DFT results

a single P adatom on monolayer MoS2 | transition-state theory on PBEsol with r²SCAN+rVV10's prefactor (remark: the same calculation in r2SCAN+rVV10 missed its lab check on barriers) | hopping rate per path in the easiest direction at 25 °C 1.6e+06 s⁻¹ | hopping rate per path in the easiest direction at 100 °C 2.2e+07 s⁻¹ | hopping rate per path in the easiest direction at 250 °C 4.4e+08 s⁻¹ | hopping rate per path in the easiest direction at 400 °C 2.3e+09 s⁻¹